Computed values

| compound | space group | theory | E_mix (ref. KAuC2 and RbAuC2, both P42/mmc) [meV atom⁻¹] |
|---|---|---|---|
| Au2KRbC4 | P-4m2 | optB88-vdW | -1.325 |